Calculated properties

Formula & Space group & Method & Result \\
\hline
monoclinic RbAg$_{2}$Br$_{2}$Cl & P2$_{1}$/m & r2SCAN+rVV10 shifted to the HSE06 gap & n$_{b}$(589 nm) 1.93; refractive index n at 36° from [100] (λ = 589 nm) 1.96; principal refractive index at 589 nm (axis inclined 19° to c) 1.98 \\
monoclinic AlP$_{2}$O$_{6}$F & C2/c & r2SCAN shifted to the HSE06 gap & index of refraction along c at a wavelength of 589 nm 1.52; n$_{b}$(589 nm) 1.53; refractive index along a* (λ = 589 nm) 1.55 \\
monoclinic NaIn$_{2}$PaSe$_{4}$ & P2/m & r2SCAN+rVV10 shifted to the HSE06 gap & refractive index at 589 nm nearly normal to the bc plane 3.12; n$_{b}$(589 nm) 3.49; principal refractive index at 589 nm (axis inclined 3° to c) 4.03 \\
triclinic Hf$_{2}$ON$_{2}$ & P1 & r2SCAN shifted to the HSE06 gap & principal refractive index at 589 nm (axis inclined 41° to c) 2.55; refractive index n at 29° from [100] (λ = 589 nm) 2.58; principal refractive index at 589 nm (axis inclined 53° to c) 2.60 \\
monoclinic ZnBeSe$_{2}$ & Cm & r2SCAN shifted to the HSE06 gap & n$_{b}$(589 nm) 2.51; refractive index n at 4° from [100] (λ = 589 nm) 2.51; n (λ = 589 nm, E nearly ⊥ ab) 2.54 \\
monoclinic Li$_{2}$NbOF$_{5}$ & C2 & r2SCAN shifted to the HSE06 gap & index of refraction along c at a wavelength of 589 nm 1.43; refractive index along a* (λ = 589 nm) 1.43; n$_{b}$(589 nm) 1.56 \\
orthorhombic C$_{4}$H$_{6}$N$_{2}$O$_{3}$ & P2$_{1}$2$_{1}$2$_{1}$ & r2SCAN+rVV10 shifted to the HSE06 gap & RI at 589 nm (along a) 1.55; n$_{b}$(589 nm) 1.65; index of refraction along c at a wavelength of 589 nm 1.79 \\
Zn-kapellasite (Cu$_{3}$Zn(OH)$_{6}$Cl$_{2}$) & - & r2SCAN+rVV10 shifted to the HSE06 gap & refractive index for 589 nm light polarised normal to the c axis 1.80; index of refraction along c at a wavelength of 589 nm 1.77 \\